First-principles data

- uncovered (0001) face of ruthenium, surface Ru atom (bonded to H and 9 Ru, and to C of the adsorbate; level with the adsorbate-free surface's top heavy atom; one of 2 alike) beside reacted HfCp2Cl2 (split into C10H10ClHf (on Ru) and Cl (on Ru)), surface coverage 0.99 nm⁻²: PBEsol ΔSCF on r2SCAN+rVV10 geometries (remark: its lab check passed, but had no case like this; other products may be lower) binding energy Eb of the ruthenium 3d5/2 level with respect to the Fermi energy after calibration to one experimental line 279.78 eV, Ru 3d5/2 core-level shift with respect to the substrate line -0.21 eV
- bare (110) face of RuAl, surface Ru atom (bonded to H, 6 Al and 4 Ru; level with the adsorbate-free surface's top heavy atom; one of 3 alike) beside reacted SiH3(NEt2) (split into C4H11NSi (on Al and Ru) and 2 × H (on Ru)), surface coverage 1.00 nm⁻²: r2SCAN ΔSCF on r2SCAN+rVV10 geometries (remark: its lab check passed, but had no case like this; its calibration, in a metal, may not carry over; other products may be lower) binding energy Eb of the ruthenium 3d5/2 level with respect to the Fermi energy after calibration to one experimental line 278.65 eV